{"compound": "CoSi", "space_group": "P213", "system": "free-standing 0.55 nm diameter [110] nanowire, 14 atoms per repeat, as Co7Si7", "method": "r2SCAN meta-GGA", "remark": "not checked against measurements; partly reconstructed from the ideal cut; magnetic here, unlike the bulk, perhaps spuriously", "formation energy per atom relative to the parent bulk crystal at 0 K [eV atom⁻¹]": 1.202, "effective surface energy γ_eff at 0 K (excess energy per nominal area) [J/m^2]": 2.52}